First-principles data

At the HSE06 level, an In vacancy in IGZO (P2/m, monoclinic) (Ga and Zn ordered in rows, charge -2, spin 1/2, on the In site with 6 O at a mean 2.19 Å, about Cs symmetry, nucleus: Ga with 5 O at 1.86 to 2.21 Å, 4.62 Å from the atom with the most spin, mean of 2 alike) (remark: the isotropic part lacks core polarization) shows a principal ⁶⁹Ga hyperfine value (smallest in size) of -2.27 MHz, a principal ⁶⁹Ga hyperfine value (middle in size) of -2.98 MHz and a principal ⁶⁹Ga hyperfine value (largest in size) of -3.07 MHz.
According to HSE06, a Ga-vacancy complex in silicon (charge -1, spin 1, about C3v symmetry, nucleus: Ga with 3 Si at 2.39 Å, part of the defect, 3.73 Å from the atom with the most spin) (remark: the isotropic part lacks core polarization) has a principal ⁶⁹Ga hyperfine value (smallest in size) of -10.3 MHz, a principal ⁶⁹Ga hyperfine value (middle in size) of -10.3 MHz and a principal ⁶⁹Ga hyperfine value (largest in size) of -20.5 MHz.
At the HSE06 level, a N vacancy paired with substitutional Mg on the Ga site in gallium nitride (charge +1, spin 1/2, about Cs symmetry, nucleus: Ga with 4 N at 1.93 to 2.00 Å, 6.25 Å from the atom with the most spin) (remark: this charge is never the stable one; rough, as it's sensitive to the k-mesh; the isotropic part lacks core polarization) shows a principal ⁶⁹Ga hyperfine value (smallest in size) of 22.8 MHz, a principal ⁶⁹Ga hyperfine value (middle in size) of 23.0 MHz and a principal ⁶⁹Ga hyperfine value (largest in size) of 26.9 MHz.
At the HSE06 level, a N interstitial in β-gallium oxide (charge +2, spin 1/2, about C1 symmetry, nucleus: Ga with 4 O at 1.83 to 1.89 Å, 2.86 Å from the atom with the most spin) (remark: the isotropic part lacks core polarization) shows a principal ⁶⁹Ga hyperfine value (smallest in size) of -6.47 MHz, a principal ⁶⁹Ga hyperfine value (middle in size) of -9.15 MHz and a principal ⁶⁹Ga hyperfine value (largest in size) of -9.61 MHz.
According to HSE06, F on As's site in zinc-blende GaAs (F-43m) (charge +1, spin 1/2, about Cs symmetry, nucleus: Ga with 3 As at 2.40 to 2.42 Å, 4.21 Å from the atom with the most spin) (remark: this charge is never the stable one; the isotropic part lacks core polarization) has a principal ⁶⁹Ga hyperfine value (smallest in size) of 15.6 MHz, a principal ⁶⁹Ga hyperfine value (middle in size) of 16.2 MHz and a principal ⁶⁹Ga hyperfine value (largest in size) of 60.4 MHz.
At the HSE06 level, substitutional Ga on the Al site in α-alumina (charge -1, spin 1/2, about C3 symmetry, nucleus: Ga with 6 O at 2.00 to 2.26 Å, part of the defect and with the most spin) (remark: this charge is never the stable one; the isotropic part lacks core polarization) shows a principal ⁶⁹Ga hyperfine value (smallest in size) of 9062 MHz, a principal ⁶⁹Ga hyperfine value (middle in size) of 9062 MHz and a principal ⁶⁹Ga hyperfine value (largest in size) of 9075 MHz.
According to HSE06, a P vacancy in gallium phosphide (charge 0, spin 1/2, about Cs symmetry, nucleus: Ga with 4 P at 2.36 to 2.37 Å, 3.92 Å from the atom with the most spin, mean of 2 alike) (remark: this charge is never the stable one; the isotropic part lacks core polarization) has a principal ⁶⁹Ga hyperfine value (smallest in size) of 55.3 MHz, a principal ⁶⁹Ga hyperfine value (middle in size) of 56.2 MHz and a principal ⁶⁹Ga hyperfine value (largest in size) of 66.3 MHz.